Crystal & Symmetry & Method & Remark & Energy of mixing from VRuPt2 and VRuCo2 in the P4/mmm structure [meV/atom] \\
\hline
Pt3CoRu2V2 & Fmmm & AM05 & doubtful: it includes the strain energy of another functional's geometry & -4.398 \\